DFT results

HSE06 hybrid DFT predicts that CoBr2 (No. 164) has a largest spin moment on one atom of 2.651 μB. In experiments on CoBr2 (P-3m1), the ordered moment is 2.86 μB (for Co, 4.2 K).
rVV10 gives Ni substituting for Ga (site 1 of 3) in monoclinic GaTe (C2/m) (1 in 18) (remark: doubtful: the moment doesn't fit the electron count, so bands are partly filled on this k-mesh) a net spin moment of the cell of 0.750 μB and a largest spin moment on one atom of 0.487 μB.